r2SCAN+rVV10 with HSE06 band edges run on Fm-3m LaMg3 (100) on top of I41/a SrWO4 (001) (remark: this method failed a lab check: a barrier's change between two metals on one substrate) finished: n-type SBH = 1.20 eV, p-type SBH = 4.75 eV